First-principles data

compound, symmetry, system, functional, result
InGa2P3, P3m1, -1.2% (11-20) biaxial strain, PBE+D4, calculated minimum direct energy gap 0.824 eV
NaCuS, P4/nmm, -, PET-OMat-S (machine-learned potential), c44 26.67 GPa; ν_H 0.278; longitudinal wave velocity of the polycrystalline aggregate 4.659 km s⁻¹; polycrystalline shear wave velocity 2.583 km s⁻¹; θ_D from elastic constants 333.8 K